{"compound": "Fe5Co3", "space_group": "P4/mmm", "method": "DFT (r2SCAN)", "magnetisation μ_0M [T]": 2.50, "degree of spin polarisation at the Fermi energy [%]": -24}
{"compound": "Sc5NiPd2", "space_group": "Pbam", "method": "DFT (r2SCAN)", "Sc–Ni nearest-neighbor distance [Å]": 2.48, "Sc–Pd nearest-neighbor distance [Å]": 2.69}
{"compound": "monoclinic YPS4", "space_group": "C2/m", "method": "r²SCAN+rVV10", "⟨V_Bader⟩(Y) [Å³]": 15.0, "⟨V_Bader⟩(P) [Å³]": 10.2, "⟨V_Bader⟩(S) [Å³]": 30.9}
{"compound": "tetragonal intermetallic Y5AuZn2", "space_group": "I4/mcm", "method": "DFT (r2SCAN)", "partial DOS of Y 4d states at E_F per eV and Y atom": 1.21, "partial DOS of Au 5d states at E_F per eV and Au atom": 0.077, "partial DOS of Zn 3d states at E_F per eV and Zn atom": 0.014}
{"compound": "monoclinic Sc4SnBiTe2 (scandium tin bismuth telluride)", "space_group": "P2/m", "method": "r²SCAN+rVV10", "calculated energy gap [eV]": 0.00}
{"compound": "monoclinic SiS2", "space_group": "P21/c", "method": "r²SCAN+rVV10 shifted to the HSE06 gap", "refractive index in the long-wavelength limit": 2.14, "electronic part of the relative permittivity (ε_el)": 4.58, "refractive index at 589 nm": 2.20, "optical anisotropy Δn in the long-wavelength limit": 0.106, "refractive-index anisotropy at 589 nm": 0.116, "V_d": 25}
{"compound": "BaMnGaF7", "space_group": "C2/c", "method": "r²SCAN+U", "mean atoms-in-molecules (AIM) charge on Ba [e]": 1.77, "mean atoms-in-molecules (AIM) charge on Mn [e]": 1.67, "mean atoms-in-molecules (AIM) charge on Ga [e]": 2.19, "mean atoms-in-molecules (AIM) charge on F [e]": -0.80}
{"compound": "rhombohedral intermetallic Sr2Cu15Zn2", "space_group": "R-3m", "method": "DFT (r2SCAN)", "density of states at the Fermi level [per eV per atom]": 0.33}
{"compound": "manaksite (KNaMnSi4O10)", "method": "r²SCAN+U", "average spin moment per Mn atom including induced moments [μ_B]": 5}
{"compound": "hexagonal ScZrCSe", "space_group": "P-6m2", "method": "DFT (r2SCAN)", "density of states at the Fermi level [per eV per atom]": 0.48}
{"compound": "cubic intermetallic Fe3Ni", "space_group": "Pm-3n", "method": "DFT (r2SCAN)", "plasma frequency ω_p [eV]": 5.74, "rms electron group velocity at E_F [×10⁵ m/s]": 4.59, "product of resistivity and mean free path [×10⁻¹⁶ Ω m²]": 10.4, "spin polarisation of the current [%]": 77}
{"compound": "GdTc4Ge2", "space_group": "Cmmm", "method": "DFT (r2SCAN)", "calculated energy gap [eV]": 0.00}